## YCuAl (space group P-62m)
HSE06 results
remark: doubtful: it includes the strain energy of another functional's geometry
ΔHf: -0.5 eV per atom

## B2 VRu
WC results
ΔHf: -0.2 eV per atom

## Na4RaP2 (space group R-3m)
HSE06 results
ΔHf: -0.5 eV per atom

## VMoIrAu (space group Pmmm)
LDA results
ΔHf: -0.1 eV per atom

## Nb3TiC2Sn2 (space group P3m1)
TM results
ΔHf: -0.7 eV per atom

## RuGe2 (space group I4/mcm)
r²SCAN+D3(BJ) results
ΔHf: -0.1 eV per atom

## Zr2TiSb (space group P4/mmm)
SCAN+rVV10 results
ΔHf: -0.5 eV per atom

## TiNb2Ta2N5 (space group P3m1)
HSE06 results
remark: doubtful: it includes the strain energy of another functional's geometry
ΔHf: -1.3 eV per atom

## LaYCu2Al6 (space group Amm2)
MACE-MPA-0 (machine-learned potential) results
ΔHf: -0.5 eV per atom

## LaYBi2O4Se2 (space group Amm2)
MACE-MPA-0 (machine-learned potential) results
ΔHf: -2.1 eV per atom

## W2O2ClF5 (space group C2/m)
r²SCAN+rVV10 results
ΔHf: -2.4 eV per atom

## Hg7S2Se2Te3 (space group R3m)
r²SCAN+SOC results
remark: doubtful: it includes the strain energy of another functional's geometry
ΔHf: -0.2 eV per atom